DFT results

| crystal | space group | method | result |
|---|---|---|---|
| Br1 Sb1 Se2 Sn1 | P2<sub>1</sub>/m, monoclinic | r2SCAN+rVV10 | number of electrons in occupied 4p states per Se atom 4.5; band center ε_4p − E<sub>VBM</sub> of occupied Se states -2.74 eV; number of electrons in occupied 4p states per Br atom 5.4; band center ε_4p − E<sub>VBM</sub> of occupied Br states -2.72 eV |
| In1 Mn2 Ti3 | P4/mmm, tetragonal | r²SCAN | number of electrons in occupied 3d states per Ti atom 2.9; normalized first moment of the occupied Ti 3d projected density of states about E<sub>F</sub> -1.86 eV; number of electrons in occupied 3d states per Mn atom 6.0; normalized first moment of the occupied Mn 3d projected density of states about E<sub>F</sub> -1.51 eV; number of electrons in occupied 5s states per In atom 1.1; normalized first moment of the occupied In 5s projected density of states about E<sub>F</sub> -6.48 eV |
| Cs1 H5 N2 O6 S2 | P2<sub>1</sub>2<sub>1</sub>2<sub>1</sub>, orthorhombic | r2SCAN+rVV10 | number of electrons in occupied 5p states per Cs atom 6.0; band center ε_5p − E<sub>VBM</sub> of occupied Cs states -5.55 eV; number of electrons in occupied 2p states per N atom 4.2; band center ε_2p − E<sub>VBM</sub> of occupied N states -5.54 eV; number of electrons in occupied 1s states per H atom 0.5; band center ε_1s − E<sub>VBM</sub> of occupied H states -7.42 eV |
| Cl2 Hg2 O2 Sr1 | P2<sub>1</sub>/c, monoclinic | r²SCAN | number of electrons in occupied 5d states per Hg atom 9.8; band center ε_5d − E<sub>VBM</sub> of occupied Hg states -5.20 eV; number of electrons in occupied 2p states per O atom 5.1; band center ε_2p − E<sub>VBM</sub> of occupied O states -2.09 eV; number of electrons in occupied 3p states per Cl atom 5.8; band center ε_3p − E<sub>VBM</sub> of occupied Cl states -1.55 eV |
| BaPdSn4 | Cmcm | r²SCAN | number of electrons in occupied 5p states per Ba atom 6.0; normalized first moment of the occupied Ba 5p projected density of states about E<sub>F</sub> -13.97 eV; number of electrons in occupied 4d states per Pd atom 9.3; normalized first moment of the occupied Pd 4d projected density of states about E<sub>F</sub> -3.65 eV; number of electrons in occupied 5s states per Sn atom 1.6; normalized first moment of the occupied Sn 5s projected density of states about E<sub>F</sub> -7.06 eV |
| C6H16GaNO | P21 | r2SCAN+rVV10 | number of electrons in occupied 2p states per N atom 3.6; band center ε_2p − E<sub>VBM</sub> of occupied N states -4.97 eV; number of electrons in occupied 1s states per H atom 0.7; band center ε_1s − E<sub>VBM</sub> of occupied H states -5.26 eV; number of electrons in occupied 4s states per Ga atom 0.8; band center ε_4s − E<sub>VBM</sub> of occupied Ga states -5.40 eV |
| CaMnO<sub>3</sub> (calcium manganite) | Cmcm, orthorhombic | r2SCAN+U | number of electrons in occupied 3d states per Mn atom 4.8; band center ε_3d − E<sub>VBM</sub> of occupied Mn states -4.18 eV; number of electrons in occupied 2p states per O atom 5.1; band center ε_2p − E<sub>VBM</sub> of occupied O states -2.75 eV |
| Ag1 K1 Pa1 Se4 | P2<sub>1</sub>/m, monoclinic | r2SCAN+rVV10 | number of electrons in occupied 3p states per K atom 6.0; normalized first moment of the occupied K 3p projected density of states about E<sub>F</sub> -14.28 eV; number of electrons in occupied 4d states per Ag atom 9.7; normalized first moment of the occupied Ag 4d projected density of states about E<sub>F</sub> -4.75 eV; number of electrons in occupied 6d states per Pa atom 2.8; number of electrons in occupied 5f states per Pa atom 1.7 |